First-principles data

| Crystal | Space group | Case | Theory | Calculated VBM–CBM gap [eV] | observed |
|---|---|---|---|---|---|
| Ba3SrZn2W2O12 | No. 160 | - | evGW0 | 5.04 | - |
| HgPdP2O7 | No. 15 | - | r²SCAN+rVV10 | 1.75 | - |
| K2CuP | No. 63 | - | r²SCAN | 1.32 | - |
| Na2Tl4Pb3 | C2/m | - | r²SCAN | 0.00 | - |
| tausonite (strontium titanate) | - | - | an optimally tuned hybrid with spin-orbit coupling | 3.62 | band gap = 3.25 eV (cubic perovskite) |
| Fe5Sn2B | No. 140 | - | r²SCAN | 0.00 | - |
| TaSe5 | No. 63 | - | rev-vdW-DF2 | 0.00 | - |
| Ga4SnSb2S | No. 121 | - | r²SCAN+rVV10 | 0.43 | - |
| sodium hexahydroxyplatinate | No. 147 | - | r²SCAN+rVV10 | 3.03 | - |
| InSiO3 | No. 162 | - | DD-RSH-CAM with spin-orbit coupling | 4.74 | - |
| mercury(II) molybdate | No. 15 | - | r²SCAN+rVV10 | 2.44 | - |
| Sr5Si7 | Cmcm | no spin | r²SCAN+rVV10 | 0.00 | - |